Relaxed structures from a DFT study of the aqueous cleavage of the Si-N bond of Si(NHSiH3)(NH2)2-NH2 (a cluster model of silicon nitride) by F⁻ with NH4⁺; 3 further explicit waters, its parts already together

They can include metastable forms and fragments. Learned potentials proposed many of the starting structures.

The reactants' complex (1 F, 20 H, 5 N, 3 O and 2 Si atoms, singlet), relaxed in B3LYP-D4 in a continuum of water:
31
pbc="F F F"
N -2.76 0.695 -1.511
Si -1.805 0.003 -0.267
N -0.503 -1.091 -0.607
N -2.895 -0.923 0.701
Si -2.629 -2.291 1.724
N -0.991 1.37 0.428
F 1.689 -0.073 -2.261
N 3.137 -0.132 -0.099
O 2.931 2.741 0.276
O 1.177 -1.355 1.612
O 0.908 2.295 -1.493
H -3.449 0.13 -2.001
H -2.358 1.395 -2.132
H -0.775 -2.019 -0.934
H 0.243 -0.738 -1.225
H -3.826 -0.513 0.791
H -1.918 -3.372 0.996
H -3.953 -2.793 2.171
H -1.823 -1.979 2.936
H -1.575 2.166 0.683
H -0.345 1.179 1.194
H 4.054 -0.579 -0.181
H 2.606 -0.168 -1.028
H 3.251 0.867 0.16
H 2.566 -0.617 0.623
H 2.206 2.674 -0.402
H 3.611 3.297 -0.133
H 1.281 -2.294 1.827
H 0.53 -1.332 0.85
H 1.206 1.416 -1.86
H 0.207 2.041 -0.839

The products' complex (1 F, 20 H, 5 N, 3 O and 2 Si atoms, singlet), relaxed in B3LYP-D4 in a continuum of water:
31
pbc="F F F"
N -0.252 -1.367 -1.283
Si 0.829 -0.363 0.031
N 1.263 -1.88 0.792
N 1.74 0.362 -1.263
Si 3.016 1.507 -1.094
N -1.666 0.587 -2.956
F 1.76 0.518 1.194
N -0.663 2.178 2.543
O -0.942 -2.672 2.43
O -2.828 -1.08 0.997
O -0.606 0.357 0.509
H -0.949 -1.96 -0.825
H 0.305 -1.983 -1.882
H 2.078 -1.856 1.402
H 1.304 -2.721 0.218
H 1.503 0.125 -2.224
H 4.191 0.991 -0.341
H 3.483 1.847 -2.467
H 2.603 2.779 -0.441
H -1.898 1.374 -2.346
H -1.084 0.963 -3.708
H -0.777 -0.711 -1.91
H -0.107 3.011 2.334
H -0.282 1.786 3.408
H -1.607 2.504 2.761
H -2.543 0.288 -3.39
H -1.685 -2.185 2.015
H -3.417 -0.542 1.547
H -2.052 -0.491 0.795
H -0.154 -2.39 1.895
H -0.562 1.026 1.261

An intermediate (1 F, 20 H, 5 N, 3 O and 2 Si atoms, singlet), relaxed in B3LYP-D4 in a continuum of water:
31
pbc="F F F"
N 1.551 2.397 -0.617
Si 0.873 0.806 -0.907
N 0.282 0.292 -2.479
N 0.685 -0.27 0.45
Si 1.771 -1.527 0.904
N -0.939 1.554 -0.517
F 2.435 0.14 -1.224
N -2.117 -1.469 2.291
O 1.764 2.409 2.197
O -2.763 -0.754 -0.336
O -1.056 -2.127 -2.113
H 0.981 3.219 -0.809
H 2.489 2.553 -0.985
H -0.466 0.826 -2.919
H 1.004 0.11 -3.175
H -0.203 -0.283 0.945
H 3.105 -1.034 1.338
H 2.002 -2.544 -0.158
H 1.158 -2.233 2.063
H -1.661 0.809 -0.498
H -0.968 2.013 0.398
H -1.424 -2.22 2.347
H -1.758 -0.701 2.864
H -2.208 -1.317 -0.92
H -2.956 -1.814 2.762
H 1.438 1.519 2.4
H 1.72 2.442 1.202
H -1.244 2.255 -1.2
H -2.518 -1.022 0.595
H -0.459 -2.736 -1.653
H -0.517 -1.293 -2.25

An intermediate (1 F, 20 H, 5 N, 3 O and 2 Si atoms, singlet), relaxed in B3LYP-D4 in a continuum of water:
31
pbc="F F F"
N 1.227 -0.528 -0.802
Si -0.192 0.879 -0.715
N -0.662 0.215 0.839
N 1.035 2.114 -0.753
Si 0.772 3.812 -0.622
N -0.892 0.207 -2.179
F -1.424 2.088 -0.624
N 0.081 -2.891 2.351
O 1.213 1.118 2.72
O -0.079 -3.143 -0.429
O -2.45 -1.981 -1.42
H 1.881 -0.45 -0.018
H 1.791 -0.472 -1.656
H -0.566 -0.789 0.979
H -1.579 0.504 1.176
H 2.013 1.837 -0.813
H -0.027 4.385 -1.738
H 0.109 4.22 0.646
H 2.11 4.465 -0.653
H -1.509 0.834 -2.692
H -1.945 -1.157 -1.683
H -0.786 -2.61 2.816
H 0.352 -3.787 2.764
H 0.794 -2.213 2.633
H -0.063 -3.059 0.566
H 1.702 1.827 2.277
H -0.276 -0.259 -2.844
H 0.832 -1.486 -0.759
H -0.962 -2.813 -0.709
H 0.537 0.826 2.044
H -3.035 -1.694 -0.702
